According to optB86b-vdW, Nb2ZrVB3 in No. 8 (remark: doubtful: it includes the strain energy of another functional's geometry) has an enthalpy of mixing ΔH_mix from the C2/m end members Nb2V2B3 and Nb2Zr2B3 of 45.41 meV/atom.